DFT-r2SCAN gives Mn2Ir9Zn (P4/mmm) a density of states at the Fermi level of 1.03 per eV per atom. DFT-r2SCAN predicts that NbPd2Pt9 (P4/mmm) has a density of states at the Fermi level of 1.12 per eV per atom.